Computed values

When AlInSbBi in Pmm2 (under biaxial strain of -2.4% in the (010) plane) is calculated with PET-OMAD-S+D3(BJ) (machine-learned potential), the lowest optical phonon frequency at Γ (imaginary shown as negative) is 28.66 1/cm.
When tetragonal AGS is calculated with WC, the lowest optical phonon frequency at Γ (imaginary shown as negative) is 25.86 1/cm.